[hybrid DFT (HSE06)] c-In2O3, Ga–Mg complex (Ga_In–Mg_In), charge 0, spin 1/2, on the In site with 6 O at a mean 2.18 Å and the In site with 6 O at a mean 2.19 Å, about C1 symmetry, nucleus: In with 6 O at 2.11 to 2.33 Å, 2.33 Å from the atom with the most spin (remark: a lower, rearranged state exists): quadrupolar coupling constant CQ of ¹¹⁵In = 195 MHz, EFG asymmetry (Vxx − Vyy)/Vzz = 0.63, net spin within the atom's Voronoi cell = -0.005 electrons, site-projected net spin of s character (PAW sphere) = -0.002 electrons, atomic p spin population ρp (PAW sphere) = -0.004 electrons, d-orbital spin population in the atom's PAW sphere = -0.001 electrons